Simulation summary

Q: What does PBE0-D3(BJ) give for gaseous Si(OMe)3(OEt)?
A: The permanent dipole moment is 0.21 D, the HOMO eigenvalue is -8.05 eV, the calculated HOMO–LUMO gap is 7.92 eV, the ZPE is 526.6 kJ mol⁻¹, the entropy at 298 K and standard pressure is 508 J/(mol K) and the harmonic vibrational frequency of the most intense IR band is 1153 cm⁻¹.

Q: What does ωB97M-V without VV10//ωB97X-D3(BJ) give for gaseous ZrCl2(NEtMe) (name: dichloro(ethylmethylamido)zirconium)?
A: The total dipole moment is 3.89 D.